Calculated properties

According to transition-state theory on r²SCAN+rVV10, MoCl5 adsorbed on a full inhibitor layer of butyl(dimethylamino)dimethylsilane (bound by SiMe2(nBu)(NMe2) + H* → SiC6H15* + C2H7N; 2.7 per nm²), less one molecule per cell, on a-Al2O3 (7.2 OH/nm²) (1.11 nm² cell, gas at 10 Pa) (remark: not checked against measurements; one patch of a glass that a learned potential made; the reference layer relaxed to a lower form; the slab has a lower form; with estimated vibrations) has a base-10 logarithm of the equilibrium fractional coverage of the intact adsorbate at 400 °C, without reactions of -5.3.

According to transition-state theory on r²SCAN+rVV10, (tert-butylimido)tris(dimethylamido)tantalum adsorbed on clean W(110) (1.13 nm² cell, gas at 10 Pa) has a base-10 logarithm of the equilibrium fractional coverage of the intact adsorbate at 250 °C, without reactions of 0.0.

According to transition-state theory on ωB97M-V//r²SCAN+rVV10, AsH3 adsorbed on H/Si0.5Ge0.5(100)-(2×1) (two H per dimer, one on each atom) (1.22 nm² cell, gas at 10 Pa) (remark: not checked against measurements; one random arrangement of the alloy) has a base-10 logarithm of the equilibrium fractional coverage of the intact adsorbate at 250 °C, without reactions of -8.1.

At the transition-state theory on optB88-vdW//r²SCAN+rVV10 level, trimethylaluminium adsorbed on methylated amorphous SiO2 as a model for SiOCH, with 2.8 Si–CH3 nm⁻² and 1.4 OH nm⁻² (1.45 nm² cell, gas at 10 Pa) (remark: not checked against measurements; one patch of a glass that a learned potential made; the slab may have a lower form) shows a base-10 logarithm of the equilibrium fractional coverage of the intact adsorbate at 250 °C, without reactions of -4.7.

According to transition-state theory on rev-vdW-DF2//r²SCAN+rVV10, tetrakis(dimethylamido)titanium adsorbed on a full inhibitor layer of acetic acid (bound by AcOH → C2H3O2* + ½ H2; 7.6 per nm²) on clean Ru(0001) (1.57 nm² cell, gas at 10 Pa) (remark: not checked against measurements; with estimated vibrations) has a base-10 logarithm of the equilibrium fractional coverage of the intact adsorbate at 250 °C, without reactions of -11.2.

At the transition-state theory on HSE06-D3(BJ)//r²SCAN+rVV10 level, MoO2Cl2 adsorbed on a full inhibitor layer of HCOOH (bound by HCOOH + NH2* → CHO2* + NH3; 4.3 per nm²) on amorphous Si3N4 film surface with NH2 and NH site densities of 4.3 and 4.3 nm⁻², respectively (1.16 nm² cell, gas at 10 Pa) (remark: not checked against measurements; one patch of a glass that a learned potential made; the slab has a lower form; with estimated vibrations) shows a base-10 logarithm of the equilibrium fractional coverage of the intact adsorbate at 400 °C, without reactions of -6.1.

According to transition-state theory on rev-vdW-DF2//r²SCAN+rVV10, RuO4 adsorbed on a full inhibitor layer of pyridine (bound by pyridine → C5H4N* + ½ H2; 4.5 per nm²), less one molecule per cell, on clean TiN (100) facet (1.78 nm² cell, gas at 10 Pa) (remark: not checked against measurements; its electronic state is in doubt; with estimated vibrations) has a base-10 logarithm of the equilibrium fractional coverage of the intact adsorbate at 250 °C, without reactions of 0.0.

At the transition-state theory on rev-vdW-DF2//r²SCAN+rVV10 level, bis(ethylcyclopentadienyl)ruthenium adsorbed on a full inhibitor layer of trimethoxy(propyl)silane (bound by Si(nPr)(OMe)3 + H* → SiC5H13O2* + CH4O; 2.5 per nm²), less one molecule per cell, on a-HfO2 (6.7 OH/nm²) (1.19 nm² cell, gas at 10 Pa) (remark: not checked against measurements; one patch of a glass that a learned potential made; with estimated vibrations) shows a base-10 logarithm of the equilibrium fractional coverage of the intact adsorbate at 250 °C, without reactions of -6.5.